When the gas-phase reaction [Ge(NEtMe)2]2 → 2 Ge(NEtMe)2 is calculated with a collision-limit estimate on PBE0-D3(BJ) (remark: not checked against measurements), the upper limit of log10 k∞ (k∞ in s⁻¹) at 200 °C is 12.2.
We ran DFT-r2SCAN on an O atom (bonded to 2 In, 1 Ga and 1 Zn at 1.84 to 2.44 Å) in amorphous mixed oxide of indium, gallium and zinc in the atomic proportions 2:2:1 (quenched, defect-free, sample ID 8) (remark: such values missed their lab check; a learned potential made the glass; the sign means little, as η is near 1) and found that its ¹⁷O C_Q is -3.13 MHz and its EFG tensor asymmetry is 0.97.
When an In atom (bonded to 5 O; 2.87 Å from the defect) at an O vacancy (charge +2; the missing O was bonded to 1 In, 1 Ga and 1 Zn; nearest metals Ga at 1.7 Å, Zn at 2.4 Å, In at 2.9 Å, Zn at 3.1 Å and In at 3.6 Å) in melt-quenched amorphous InGaZnO4 (quench rate 270 K/ps) is calculated with DFT-r2SCAN (remark: not checked against measurements; a learned potential made the glass; the structure isn't a minimum in HSE06; without the cell's charged background, about 0.2 eV higher per unit of positive charge; with the core hole its sign may differ), the In 1s BE shift (initial state only) vs. mean In BE of the defect-free film is 0.16 eV and the initial-state indium 1s core-electron binding energy minus that of the same atom without the defect is -0.09 eV.
We ran B3LYP-D4/C-PCM on the third transition state in the aqueous cleavage of the Si-N bond of Si(NH2)3-NHSiH3 (a cluster model of silicon nitride) by water (3 further explicit waters, in pure water, associative path; at this point: H transfer) and found that its Si–N_LG distance (LG: leaving group) is 2.053 angstrom and its imaginary frequency (absolute value) is 638 1/cm.
When the reaction Mo((CH3)3CN)2(N(CH3)2)2(NH)* → Mo((CH3)3CN)2(N(CH3)2)(NH)* + N(CH3)2* on Mo/N-terminated β-Mo2N(001) is calculated with harmonic transition-state theory on rev-vdW-DF2 (remark: this method missed its lab check on barriers), the log10 of the rate constant of the forward reaction in s⁻¹ at 200 °C is 9.0, the log10 of the rate constant of the forward reaction in s⁻¹ at 300 °C is 9.6 and the log10 of the rate constant of the forward reaction in s⁻¹ at 400 °C is 10.0.
We ran r2SCAN+rVV10 on the band of the bend of NH bonded to two Si (mixed with the wag of NH2 bonded to Si; the lower in wavenumber of 2 such; one mode per cell) at the reacting site after the step N-H* + SiMe3(NMe2) → N-SiMe3* + HNMe2 on (2×1)-reconstructed Si(100) surface with each dimer capped by one NH2 and one H and all NH2 on the same side of the row (1.2 nm² supercell) (remark: not checked against measurements; this method's intensities are noisy on Si and Ge, and weak ones by twofold or more; the product may have lower forms) and found that its IR intensity per cell with the field normal to the surface is 12 km/mol.
We ran RPBE + dilute-defect thermodynamics on a zirconium-on-aluminum antisite in Al3Zr (No. 139) (4d Wyckoff site of Al, ZrAl3 structure type, Pearson symbol tI16) (remark: not checked against measurements) and found that its effective energy of formation of the defect at low temperature, stoichiometric crystal is 1.76 eV.
We ran r2SCAN on r2SCAN+rVV10 geometries on a surface Si atom (bonded to 4 O; 2.8 Å below the surface's top heavy atom; one of 7 alike) of silanol-terminated α-quartz SiO2(0001) slab (geminal SiOH: 9.7 nm⁻²) and found that its Bader effective charge of silicon in the ground state is 3.24 e and its Bader charge of Si with the core hole (hole charge included) is 3.53 e.
We ran r2SCAN+rVV10//rev-vdW-DF2 on splitting of chemisorbed Al(C2H5)F into adsorbed Al(C2H5) and a fluorine adatom on Al-terminated Al3Ti(110) (remark: the same calculation in rev-vdW-DF2 missed its lab check) and found that its activation barrier relative to the adsorbed reactant is 0.60 eV.
We ran DFT-HSE06 on a vacancy of As in zinc-blende GaAs (F-43m) (net spin 0 μB at charge +3 and 1 μB at charge +2) (remark: one charge is never the lowest (negative U)) and found that its (+3/+2) CTL above the VBM is 0.23 eV and its (+3/+2) CTL below the CBM is 1.12 eV.
We ran DFT-r2SCAN on Al3Sc (No. 221) (L1_2 structure, uniaxial tension along [110], all other stress components relaxed) and found that its volume change at 1% tensile strain is 0.7 %, its volume change at 2.5% tensile strain is 1.7 %, its volume change at 5% tensile strain is 3.2 %, its volume change at 7.5% tensile strain is 4.5 %, its volume change at 10% tensile strain is 5.5 % and its volume change at 12.5% tensile strain is 6.7 %.
When 1L-MoS2 after S → F exchange of 5.7 S per nm² (surface unit cell of 1.40 nm²) is calculated with r2SCAN+rVV10 (remark: a rebuilt layer, which a real surface needn't reach), the number of broken back bonds per cell is 8.
We ran scalar-relativistic r2SCAN on an isolated pair of neutral Xe and Lu atoms (lowest electronic state found, classical scattering by the repulsive part of the potential, by centre-of-mass energy) (remark: not checked against measurements) and found that its momentum-transport cross section for collisions at 100 eV is 5.98 Å², its momentum-transport cross section for collisions at 300 eV is 3.72 Å², its momentum-transport cross section for collisions at 1000 eV is 2.08 Å² and its momentum-transport cross section for collisions at 3000 eV is 1.17 Å².
We ran LAK on r2SCAN geometries on a Zn atom (neighbours O at 1.89, 1.92 and 1.92 Å; nearest metal Zn at 3.06 Å; 2.65 Å from the defect) at an O vacancy (charge +2; the missing O was bonded to 1 In and 3 Zn; nearest metals In at 2.3 Å, Zn at 2.4 Å, Zn at 2.5 Å, Zn at 2.7 Å and Zn at 3.3 Å) in amorphous In-Zn oxide (In:Zn = 1:2) (remark: such values missed their lab check; a learned potential made the glass) and found that its electric quadrupole interaction constant C_Q(⁶⁷Zn) is 56.4 MHz and its EFG tensor asymmetry is 0.04.
We ran DFT-r2SCAN on magnesium at an interstitial site in zircon-type HfSiO4 and found that its Bader charge of the Mg atom in charge state +2 is 1.73 e and its Bader charge of the Mg atom in charge state 0 is 1.74 e.
We ran r2SCAN ΔSCF on a complex of sulfur at the oxygen position and a vacant oxygen site in baddeleyite-type HfO2 (charge 0, on the O site with 3 Hf at 2.04 to 2.14 Å, atom: O with 4 Hf at 2.09 to 2.25 Å, 3.1 Å from the defect) (remark: such values missed their lab check) and found that its O 1s core-level shift relative to the same site in the perfect crystal is 0.22 eV, its O 1s core-level binding energy shift relative to the average over O sites in the perfect crystal is 0.47 eV, its O 1s initial-state CLS vs. the equivalent site in defect-free bulk is 0.26 eV and its screening contribution to the O 1s binding-energy shift with respect to the corresponding site in the pristine crystal is -0.04 eV.
We ran rev-vdW-DF2 on the dissociation of adsorbed SiSiSi into adsorbed Si2 and Si on Mo(321) and found that its Si–Si distance at the transition state (breaking bond) is 3.84 angstrom, its imaginary frequency of the transition state (magnitude, rigid slab) is 90 1/cm, its q_Bader(ads) at the TS is -1.04 e and its zero-point vibrational energy correction to the forward reaction barrier is -0.01 eV.
When solid Ta(C9H20N3)(NMe2)4 (C9H20N3 has SMILES CCN=C([N-]C(C)(C)C)N(C)C) (molecular crystal, space group P21/c, 4 formula units per primitive cell) is calculated with PBE0-D4//rev-vdW-DF2 (remark: the same calculation in rev-vdW-DF2 missed its lab check on differences between like compounds), the energy of sublimation in the static-lattice approximation is 99.0 kJ mol⁻¹, the heat of sublimation at 298 K is 96.3 kJ mol⁻¹ and the change in D4 dispersion energy on sublimation (static, gas minus crystal) is 116.2 kJ mol⁻¹.
We ran ωB97M-V//ωB97X-D3(BJ) on the gas-phase ion-pair formation e⁻ + AsO2H → AsO2⁺ + H⁻ + e⁻ (remark: not checked against measurements) and found that its thermochemical threshold at 0 K is 12.14 eV.
When tmeda adsorbed on Si-terminated CoSi2(111) (tmeda: tetramethylethylenediamine) is calculated with rev-vdW-DF2, the shortest N–Si bond length between adsorbate and surface is 2.14 angstrom, the longest intra-adsorbate C-N bond length is 1.50 angstrom and the d(C–C) in the adsorbate is 1.52 angstrom.
We ran ωB97M-V/C-PCM//B3LYP-D4 on the aqueous cleavage of the Ge-Ge bond of Ge(GeH3)3-GeH3 (a cluster model of germanium) by OH⁻ (3 further explicit waters, etchant at 1 mol/L, direct path with no adduct) (remark: this method missed its lab check) and found that its relative Gibbs energy of the pre-reactive complex (25 °C, separated reactants as zero) is 43.9 kJ mol⁻¹, its G_rel of TS1 (Ge-O formation, Ge-Ge scission, H transfer, T = 25 °C, isolated reactants as zero) is 84.3 kJ mol⁻¹, its intermediate free energy referenced to the free reactants (bond broken, entering group bonded to the centre, 25 °C) is 92.2 kJ mol⁻¹, its Gibbs free energy of the second transition state (H transfer) relative to the separated reactants at 25 °C is 115.1 kJ mol⁻¹ and its ΔG of the product complex vs. separated reactants (25 °C) is 50.6 kJ mol⁻¹.
When the gas-phase ion-pair formation e⁻ + SiCl(OEt) → SiCl⁻ + OEt⁺ (rearranged) + e⁻ is calculated with ωB97M-V//ωB97X-D3(BJ) (remark: not checked against measurements), the thermochemical threshold at 0 K is 9.98 eV.
We ran scalar-relativistic LDA on a two-atom system of uncharged Si and Nb in free space (vs. Ecm, classical scattering on the repulsive part of V(r), lowest state found) (remark: not checked against measurements) and found that its momentum-transport cross section for collisions at 100 eV is 3.73 Å², its momentum-transport cross section for collisions at 300 eV is 2.24 Å², its momentum-transport cross section for collisions at 1000 eV is 1.08 Å² and its momentum-transport cross section for collisions at 3000 eV is 0.517 Å².
We ran LAK + Boltzmann transport with a constant relaxation time on Lu4C7 (No. 14) (relaxed using the r2SCAN functional, a the shortest axis and b the longest) (remark: the same calculation in r2SCAN missed its lab check on Hall coefficients for a constant mean free path; its Fermi surface is small, so slight doping could change this greatly; it has a gap, or nearly one, in some functional, so may be no metal; the mean Hall coefficient's sign depends on the scattering that is assumed; so anisotropic that a polycrystal's value can lie far from the mean) and found that its orientation-averaged normal Hall coefficient at 295 K (low field, negative for n-type conduction) is -135 ×10⁻¹⁰ m³/C.